Calculated properties

monoclinic V2Nb2CN3 (Cm, monoclinic), (010) slab, 7.6 Å film by PBE => mean distance to the nearest neighbour 1.981 Å, distance between the film's outermost nuclei 6.262 Å, shortest distance between two atoms 1.836 Å
monoclinic Zr2HfSe6 (C2/m, monoclinic), two-dimensional (2D) nanosheet, 2 layers by PBE+D3(BJ) => mean distance to the nearest neighbour 2.677 Å, height between the outermost atoms 9.271 Å, mean spacing of the layers 6.074 Å
Fe2CoNi (Pmma), (100) surface, 5.3 Å film by PBEsol => mean distance to the nearest neighbour 2.444 Å, distance between the film's outermost nuclei 3.534 Å, shortest distance between two atoms 2.430 Å
monoclinic PtSnTiSe6 (Cm, monoclinic), two-dimensional (2D) nanosheet, 2 layers by PBE+D3(BJ) => mean distance to the nearest neighbour 2.547 Å, height between the outermost atoms 9.102 Å, mean spacing of the layers 5.810 Å
trigonal Zn2EuPAs (P3m1, trigonal), (11-20) slab, 6.1 Å film by PBEsol => mean distance to the nearest neighbour 2.502 Å, distance between the film's outermost nuclei 4.487 Å, shortest distance between two atoms 2.358 Å
orthorhombic Y5Gd (Amm2, orthorhombic), (010) slab, 3.6 Å film by PBEsol => mean distance to the nearest neighbour 3.375 Å, distance between the film's outermost nuclei 2.005 Å, shortest distance between two atoms 3.367 Å
tetragonal Al2Pt (I4/mcm, tetragonal), (100) slab, 9.1 Å film by PBE => mean distance to the nearest neighbour 2.575 Å, distance between the film's outermost nuclei 7.622 Å, shortest distance between two atoms 2.548 Å
ZnP2, (001) slab, about 14 Å thick, with Sb for the outermost P by PBEsol => mean distance to the nearest neighbour 2.256 Å, height between the outermost atoms 12.74 Å, distance from a replaced site to the nearest atom of the rest of the film 2.482 Å
2H-GaCuO2 (P6_3/mmc, hexagonal), (10-10) slab, 7.6 Å film by LDA => mean distance to the nearest neighbour 1.840 Å, distance between the film's outermost nuclei 6.725 Å, shortest distance between two atoms 1.807 Å
rutile MoO2 (P4_2/mnm, tetragonal), (001) slab, 4.0 Å film by LDA => mean distance to the nearest neighbour 1.898 Å, distance between the film's outermost nuclei 2.499 Å
orthorhombic NiTiGeSi (Pmn2_1, orthorhombic), (100) slab, 7.7 Å film by PBE => mean distance to the nearest neighbour 2.432 Å, distance between the film's outermost nuclei 6.246 Å, shortest distance between two atoms 2.303 Å
face-centered cubic Pd, (111) slab, 20.1 Å film by PBEsol => mean distance to the nearest neighbour 2.741 Å, distance between the film's outermost nuclei 17.91 Å, shortest distance between two atoms 2.739 Å
monoclinic Ga3In3Sb2As4 (Cm, monoclinic), (010) slab, 6.4 Å film by r2SCAN => mean distance to the nearest neighbour 2.536 Å, distance between the film's outermost nuclei 4.908 Å, shortest distance between two atoms 2.440 Å
orthorhombic PdWSi (Pnma, orthorhombic), (001) slab, 3.7 Å film by PBE => mean distance to the nearest neighbour 2.431 Å, distance between the film's outermost nuclei 2.229 Å, shortest distance between two atoms 2.403 Å
tetragonal GaNi2CeAs (I4mm, tetragonal), (100) slab, 6.1 Å film by PBEsol => mean distance to the nearest neighbour 2.427 Å, distance between the film's outermost nuclei 4.429 Å, shortest distance between two atoms 2.223 Å
monoclinic Ti3SeS2 (Cm, monoclinic), (010) slab, 4.9 Å film by PBEsol => mean distance to the nearest neighbour 2.423 Å, distance between the film's outermost nuclei 4.101 Å, shortest distance between two atoms 2.359 Å
cubic Cu2Ni (Fm-3m, cubic), (111) slab, 15.9 Å film by PBE => mean distance to the nearest neighbour 2.356 Å, distance between the film's outermost nuclei 13.71 Å, shortest distance between two atoms 2.288 Å
hexagonal Zn4AuY (P6/mmm, hexagonal), (11-20) slab, 4.4 Å film by PBE => mean distance to the nearest neighbour 2.706 Å, distance between the film's outermost nuclei 2.606 Å, shortest distance between two atoms 2.618 Å
HfZrO4 (C2/m), sheet, 1 layer by PBE+D3(BJ) => mean distance to the nearest neighbour 2.103 Å, height between the outermost atoms 1.937 Å, lattice constant a 3.249 Å, lattice constant b 5.628 Å
monoclinic CoGe, (100) slab, 17.0 Å film by PBEsol => mean distance to the nearest neighbour 2.355 Å, distance between the film's outermost nuclei 15.76 Å, shortest distance between two atoms 2.282 Å
NiAl, (110) film, about 8 Å thick, with Pt for the outermost Al by PBEsol => mean distance to the nearest neighbour 2.456 Å, height between the outermost atoms 6.442 Å, distance from a replaced site to the nearest atom of the rest of the film 2.493 Å
orthorhombic Pd5PtSi3 (Amm2, orthorhombic), (010) slab, 11.1 Å film by r2SCAN => mean distance to the nearest neighbour 2.407 Å, distance between the film's outermost nuclei 9.591 Å, shortest distance between two atoms 2.338 Å
cubic ZrOS (P2_13, cubic), (001) slab, 8.5 Å film by LDA => mean distance to the nearest neighbour 2.144 Å, distance between the film's outermost nuclei 6.904 Å, shortest distance between two atoms 1.892 Å
rhombohedral Al4Ag3 (R3m, rhombohedral), (11-20) slab, 7.3 Å film by PBEsol => mean distance to the nearest neighbour 2.690 Å, distance between the film's outermost nuclei 5.758 Å, shortest distance between two atoms 2.655 Å
ordered Sc0.5Al0.5N, (11-20) slab, about 8 Å thick ({110} on the underlying cubic axes), with Ga for the outermost Al by PBEsol => mean distance to the nearest neighbour 2.046 Å, height between the outermost atoms 6.138 Å, distance from a replaced site to the nearest atom of the rest of the film 2.018 Å
tetragonal HfCo2Si2 (I4/mmm, tetragonal), (100) slab, 3.7 Å film by PBE => mean distance to the nearest neighbour 2.326 Å, distance between the film's outermost nuclei 2.520 Å, shortest distance between two atoms 2.229 Å
fergusonite YNbO4 (C2/c), (010) surface, 5.5 Å film by PBEsol => mean distance to the nearest neighbour 1.904 Å, distance between the film's outermost nuclei 4.623 Å, shortest distance between two atoms 1.841 Å
corundum-type Lu2S3, (0001) slab, 9.0 Å film by PBEsol => mean distance to the nearest neighbour 2.605 Å, distance between the film's outermost nuclei 6.052 Å, shortest distance between two atoms 2.543 Å
L12 Fe3Ga (Pm-3m), (111) surface, 4.2 Å film by PBEsol => mean distance to the nearest neighbour 2.414 Å, distance between the film's outermost nuclei 2.650 Å, shortest distance between two atoms 2.360 Å
pyrite FeS2, (001) slab, 10.6 Å film by LDA (remark: doubtful) => mean distance to the nearest neighbour 2.145 Å, distance between the film's outermost nuclei 9.095 Å, shortest distance between two atoms 2.091 Å
delafossite InCuO2, (11-20) slab, 6.6 Å film by PBEsol => mean distance to the nearest neighbour 1.894 Å, distance between the film's outermost nuclei 5.017 Å, shortest distance between two atoms 1.812 Å
Sn3ZnO4 (Pmm2), sheet, 2 layers by PBE+D3(BJ) => mean distance to the nearest neighbour 2.121 Å, height between the outermost atoms 7.155 Å, mean spacing of the layers 4.784 Å